- CdBr2 bilayer with antiparallel layers shifting laterally from AbC AcB to AbC BaC stacking order, atomic planes listed from the bottom, A/B/C for anions and a/b/c for cations: rev-vdW-DF2 (remark: not checked against measurements; sensitive to the choice of valence shells) EDW (shear wall, FK model) 0.373 eV/nm, EDW (tensile wall, FK model) 0.644 eV/nm, domain wall width w_tensile (FK model) 4.92 nm
- antiparallel bilayer of CdI2-type PbBr2 sliding from AbC AcB to AbC BaC stacking, atomic planes listed from the bottom, A/B/C for anions and a/b/c for cations: rev-vdW-DF2 (remark: not checked against measurements; sensitive to the choice of valence shells) EDW (shear wall, FK model) 0.361 eV/nm, EDW (tensile wall, FK model) 0.594 eV/nm, domain wall width w_tensile (FK model) 3.57 nm